Calculated properties

Formula & System & Method & Remark & Shortest bond length Mo-Mo [Å] & Longest bond length Mo-Mo [Å] & Bond length Mo-I (to the adsorbate) [Å] \\
\hline
pristine molybdenum (110) substrate & surface Mo atom (bonded to 10 Mo, and to I of the adsorbate; level with the adsorbate-free surface's top heavy atom; one of 6 alike) beside reacted SiH2I2 (split into Si (on Mo), 2 × H (on Mo) and 2 × I (on Mo)), at a coverage of 0.89/nm² & r²SCAN+rVV10 & other products may be lower & 2.64 & 3.15 & 2.83 \\